Simulation summary

Task: estimate the r2SCAN result for Sr3Au8Sn3 (010) (space group #58).
Answer: surface energy 0.7 J/m²

Q: What does r2SCANh give for Mg8Hg4CdZn3S16 (space group #119)?
A: The net magnetic moment is 0.0 μB per atom.